{"compound": "AlF3(s)", "space_group": "R-3c", "system": "etch reaction AlF3(s) + NMe3(g) → AlF3(NMe3)(g)", "method": "r2SCAN+rVV10", "overall reaction energy per atom removed [eV]": 1.31}
{"compound": "fluorine-passivated β-Ga2O3(010) with 11.6 fluorine atoms per nm²", "system": "reaction Ga* + 3 F* + Ga(NMe2)3(g) → Ga vacancy + GaF2(NMe2)(g) + GaF(NMe2)2(g) at a top Ga atom (originally bonded to 3 F and 2 O), periodic surface cell, 1.37 nm² in area", "method": "RPBE//r2SCAN+rVV10", "remark": "r2SCAN+rVV10 missed its lab check on which materials etch; the surface is metastable, as it has a lower form", "overall reaction energy per atom removed [eV]": 1.62}
{"compound": "bulk ZrF4", "space_group": "C2/c", "system": "etch reaction ZrF4(s) + 2 CH3OH(g) → ZrF2(OCH3)2(g) + 2 HF(g)", "method": "rev-vdW-DF2//r2SCAN+rVV10", "remark": "only r2SCAN+rVV10 has a lab check's verdict", "overall reaction energy per atom removed [eV]": 2.66}
{"compound": "LaF3(s)", "space_group": "P-3c1", "system": "etch reaction LaF3(s) + HI(g) → LaF2I(g) + HF(g)", "method": "r2SCAN+rVV10", "overall reaction energy per atom removed [eV]": 4.54}
{"compound": "fluorinated α-Al2O3(0001) with 15.3 F/nm²", "system": "reaction Al* + 3 F* + 2 NMe3(g) → Al vacancy + AlF3(NMe3)2(g) at a top Al atom (originally bonded to 3 O and 3 F), periodic surface cell, 1.37 nm² in area", "method": "RPBE//r2SCAN+rVV10", "remark": "not checked against measurements", "overall reaction energy per atom removed [eV]": 0.56}
{"compound": "non-crystalline HfO2 with 6.7 F atoms per square nanometre", "system": "reaction Hf* + 4 F* + 4 Ga(NMe2)3(g) → Hf vacancy + Hf(NMe2)4(g) + 4 GaF(NMe2)2(g) at a top Hf atom (originally bonded to 5 F and 1 O), periodic surface cell, 1.19 nm² in area", "method": "HSE06-D3(BJ)//r2SCAN+rVV10", "remark": "r2SCAN+rVV10 missed its lab check on which materials etch; one patch of a glass that a learned potential made; the surface is metastable, as it has a lower form", "overall reaction energy per atom removed [eV]": 5.75}
{"compound": "amorphous form of HfF4", "system": "reaction Hf* + 4 F* + TMEDA(g) → Hf vacancy + HfF4(TMEDA)(g) (TMEDA = tetramethylethylenediamine) at a top Hf atom (originally bonded to 6 F), periodic surface cell, 1.39 nm² in area", "method": "rev-vdW-DF2//r2SCAN+rVV10", "remark": "not checked against measurements; one site of one small amorphous model", "overall reaction energy per atom removed [eV]": 0.38}
{"compound": "YF3(s)", "space_group": "Pnma", "system": "etch reaction YF3(s) + 2 CH4(g) → YF(CH3)2(g) + 2 HF(g)", "method": "HSE06-D3(BJ)//r2SCAN+rVV10", "remark": "only r2SCAN+rVV10 has a lab check's verdict", "overall reaction energy per atom removed [eV]": 9.77}
{"compound": "fluorinated m-ZrO2(-111), F areal density 18.0 × 10¹⁴ cm⁻²", "system": "reaction Zr* + 4 F* + 3 SiBr4(g) → Zr vacancy + ZrFBr3(g) + 3 SiFBr3(g) at a top Zr atom (originally bonded to already come out onto the surface, 6.4 Å from its site, and has 6 F), rebuilt surface geometry, in-plane cell area 1.33 nm²", "method": "rev-vdW-DF2//r2SCAN+rVV10", "remark": "r2SCAN+rVV10 missed its lab check on which materials etch; the surface has many rebuilt forms, and lower ones may exist; the surface is metastable, as it has a lower form", "overall reaction energy per atom removed [eV]": 1.23}
{"compound": "MgCl2(s)", "space_group": "R-3m", "system": "etch reaction MgCl2(s) + DME(g) → MgCl2(DME)(g) (DME = 1,2-dimethoxyethane)", "method": "r2SCAN+rVV10", "overall reaction energy per atom removed [eV]": 0.80}
{"compound": "clean (111) surface of bixbyite In2O3", "system": "reaction In* + 3 HCl(g) + 2 CO(g) → In vacancy holding 3 H + InCl3(CO)2(g) at a top In atom (originally bonded to 5 O), periodic surface cell, 1.78 nm² in area", "method": "rev-vdW-DF2//r2SCAN+rVV10", "remark": "not checked against measurements", "overall reaction energy per atom removed [eV]": -1.82}
{"compound": "(100) surface of β-ZrF4 with one ZrF4 unit added", "system": "reaction Zr* + 4 F* + Al(CH3)3(g) → ZrF3(CH3)(g) + AlF(CH3)2(g) at the added Zr atom (originally bonded to 6 F), periodic surface cell, 1.54 nm² in area", "method": "ωB97M-V//r2SCAN+rVV10", "remark": "r2SCAN+rVV10 missed its lab check on which materials etch", "overall reaction energy per atom removed [eV]": 2.26}
{"compound": "ZnF2(s)", "space_group": "P42/mnm", "system": "etch reaction ZnF2(s) + H(Me2amd)(g) → ZnF(Me2amd)(g) + HF(g) (Me2amd = N,N'-dimethylacetamidinate)", "method": "rev-vdW-DF2//r2SCAN+rVV10", "remark": "only r2SCAN+rVV10 has a lab check's verdict", "overall reaction energy per atom removed [eV]": 2.09}